Calculated properties

Compound; Method; Result
F–Si(O)(O)–O–Si(O)–CH3 dimers at −1% strain; DFT (PBE); "strain and crowding energy 1.11 eV per dimer; ionisation energy 4.79 eV"
H2N-Si-S-Si-OH surface dimer (ε = +0.5%); DFT (PBE); "strain and crowding energy 0.12 eV per dimer; ionisation energy 4.43 eV"
Cl–Si(O)(O)–Si–Br dimer; DFT (PBE); "strain and crowding energy 0.93 eV per dimer; ionisation energy 5.53 eV"
surface of H2N–Si(NH)–O–Si–CH3 dimers; DFT (PBE); "strain and crowding energy 1.02 eV per dimer; ionisation energy 3.33 eV"
Si–O–Si(NH) dimer capped with chlorine on the left and fluorine on the right, at a strain of −1%; DFT (PBE); "strain and crowding energy 0.85 eV per dimer; ionisation energy 5.72 eV"
Cl–Si–Si–NH2 surface dimer under −1% strain; DFT (PBE); "strain and crowding energy 0.02 eV per dimer; ionisation energy 4.68 eV"
CH2-bridged silicon dimer functionalized with HO (left) and CH3 (right); DFT (PBE); strain and crowding energy 0.72 eV per dimer
HCC–Si–S–Si–Cl dimer structure strained by −1%; DFT (PBE); "strain and crowding energy 1.33 eV per dimer; ionisation energy 4.50 eV"
H3CO–Si(O)–Si–OCH3 surface dimer; DFT (PBE); "strain and crowding energy 0.97 eV per dimer; ionisation energy 3.89 eV"
H2N-Si-NH-Si(NH)-F dimer configuration (ε = +0.5%); DFT (PBE); "strain and crowding energy 0.74 eV per dimer; ionisation energy 4.24 eV"
H–Si–NH–Si(O)–F dimer under a strain of −1%; DFT (PBE); "strain and crowding energy 0.65 eV per dimer; ionisation energy 4.82 eV"
NC–Si(O)–CH2–Si–H dimers; DFT (PBE); "strain and crowding energy 1.20 eV per dimer; ionisation energy 6.29 eV"
H3C–Si–S–Si–OCH3 dimers at +0.5% strain; DFT (PBE); "strain and crowding energy 0.93 eV per dimer; ionisation energy 4.00 eV"
dimer-reconstructed H3CO–Si(O)(O)–O–Si–CCH surface (strain: +1%); DFT (PBE); strain and crowding energy 0.56 eV per dimer
H2N–Si–Si(CH2)–Br dimers at +2% strain; DFT (PBE); "strain and crowding energy 1.02 eV per dimer; ionisation energy 4.58 eV"
H3C–Si–CH2–Si–CH3 dimers at +0.5% strain; DFT (PBE); "strain and crowding energy 1.26 eV per dimer; ionisation energy 3.78 eV"
Si–O–Si(O) dimer terminated by NC (left) and Br (right) and strained by +1.5%; DFT (PBE); strain and crowding energy 0.92 eV per dimer
H3C–Si–O–Si(O)–NH2 surface dimer under −1% strain; DFT (PBE); "strain and crowding energy 0.74 eV per dimer; ionisation energy 3.78 eV"
H2N–Si(O)–O–Si–H surface dimer under +0.5% strain; DFT (PBE); strain and crowding energy 0.51 eV per dimer
H–Si–O–Si(O)–CH3 surface dimer (ε = +1%); DFT (PBE); strain and crowding energy 0.70 eV per dimer
F–Si(CH2)–O–Si–H dimers at +2% strain; DFT (PBE); "strain and crowding energy 0.91 eV per dimer; ionisation energy 5.37 eV"
HCC–Si(NH)–S–Si–Cl surface dimer under −1% strain; DFT (PBE); "strain and crowding energy 1.97 eV per dimer; ionisation energy 4.28 eV"
mixed FSi–SiBr dimer structure (ε = +1%); DFT (PBE); strain and crowding energy 0.17 eV per dimer
F–Si(O)(O)–CH2–Si–OH dimer system subjected to +0.5% applied strain; DFT (PBE); "strain and crowding energy 0.40 eV per dimer; ionisation energy 4.49 eV"
HO–Si–Si(O)–Cl surface dimer under +1.5% strain; DFT (PBE); strain and crowding energy 0.89 eV per dimer
NH-bridged silicon dimer with HS (left) and Cl (right) terminations at +0.5% strain; DFT (PBE); strain and crowding energy 0.64 eV per dimer
NC–Si(CH2)–O–Si–H surface dimer under +1.5% strain; DFT (PBE); "strain and crowding energy 1.27 eV per dimer; ionisation energy 6.80 eV"
dimer-reconstructed H3CO–Si(O)(O)–O–Si–OH surface (strain: +0.5%); DFT (PBE); strain and crowding energy -0.08 eV per dimer
H–Si–S–Si(O)–H dimer structure under +1% strain; DFT (PBE); "strain and crowding energy 0.88 eV per dimer; ionisation energy 5.19 eV"
H3C–Si(O)(O)–O–Si(O)–OH dimers at +0.5% strain; DFT (PBE); "strain and crowding energy 0.81 eV per dimer; ionisation energy 4.79 eV"
+0.5%-strained surface with HO–Si(O)(O)–Si–NH2 dimers; DFT (PBE); "strain and crowding energy 0.50 eV per dimer; ionisation energy 4.25 eV"
H3CO–Si–O–Si–OH surface dimer; DFT (PBE); strain and crowding energy -0.41 eV per dimer